Compound & Case & Functional & Remark & ΔE$_{seg}$, most stable site, referenced to the like site in bulk NiAl (negative for binding) [eV] \\
\hline
Mo-substituted Σ5 (310)[001] STGB (Ni site) of CsCl-type NiAl & 1.29 at/nm² of solute & DFT (PBEsol) & not checked against measurements & -1.05 \\